{"compound": "Ta2NbGe2", "space_group": "P4/mbm, no. 127", "method": "SevenNet-0 (machine-learned potential)", "remark": "without LO-TO splitting", "ω_max(Γ) [cm⁻¹]": 229}
{"compound": "CdSn4Se5", "space_group": "I4/m, no. 87", "method": "PET-MAD-S 1.6 (machine-learned potential)", "remark": "without LO-TO splitting", "ω_max(Γ) [cm⁻¹]": 142}
{"compound": "Ga5NPAs3", "space_group": "Cm, no. 8", "method": "DFT (PBEsol)", "remark": "without LO-TO splitting", "ω_max(Γ) [cm⁻¹]": 562}
{"compound": "CoAu3Al6", "space_group": "P3m1", "method": "EAM (force field)", "remark": "without LO-TO splitting", "ω_max(Γ) [cm⁻¹]": 276}
{"compound": "MoPt2Ag", "space_group": "P4/mmm, no. 123", "method": "EAM (force field)", "remark": "without LO-TO splitting", "ω_max(Γ) [cm⁻¹]": 197}
{"compound": "ordered Ba0.25Ca0.75Se", "space_group": "P4/mmm, no. 123", "method": "MACE-MPA-0 (machine-learned potential)", "remark": "without LO-TO splitting", "ω_max(Γ) [cm⁻¹]": 207}
{"compound": "ordered In0.6Al0.4P0.6Sb0.4", "space_group": "R3m, no. 160", "method": "PET-OMat-S+D3(BJ) (machine-learned potential)", "remark": "without LO-TO splitting", "ω_max(Γ) [cm⁻¹]": 430}
{"compound": "LaGa3Al", "space_group": "I4mm", "method": "PET-OMAD-S (machine-learned potential)", "remark": "doubtful: it relaxed to a cell whose proportions differ from the given one's by over 8%; without LO-TO splitting", "ω_max(Γ) [cm⁻¹]": 322}
{"compound": "Sc6Ru5Co", "space_group": "Immm", "method": "DFT (PBEsol)", "remark": "without LO-TO splitting", "ω_max(Γ) [cm⁻¹]": 291}
{"compound": "Mg5Hf3", "space_group": "P4/mmm", "method": "DFT (PBEsol)", "remark": "without LO-TO splitting", "ω_max(Γ) [cm⁻¹]": 242}
{"compound": "Ag8Al3", "space_group": "C2/m, no. 12", "method": "DFT (PBEsol)", "remark": "without LO-TO splitting", "ω_max(Γ) [cm⁻¹]": 239}
{"compound": "SrPdTe", "space_group": "I41md, no. 109", "method": "DFT (PBEsol)", "remark": "without LO-TO splitting", "ω_max(Γ) [cm⁻¹]": 183}